compound	case	method	remark	ΔE_ads of the co-adsorbed reactant pair (negative if favorable) [eV]	energy change on forming the adsorbed products from the separated reactants [eV]
amorphous SiO2 with 1.4 free OH per nm²	etch step (*O)3Si(OH) + HF(g) + NH3(g) → (*O)2SiF(OH) + *OH + NH3(g) (HF breaking the Si-O back bond, with NH3 as the proton's relay), at the Si that starts bonded to O at 1.62, O at 1.63, O at 1.65 and O at 1.66 Å, whose 1.66 Å bond breaks, 1.45 nm² cell	HSE06-D3(BJ)//r2SCAN+rVV10	not checked against measurements; one patch of a glass that a learned potential made; one site of one small amorphous model; the surface is metastable, as it has a lower form	-1.44	-2.76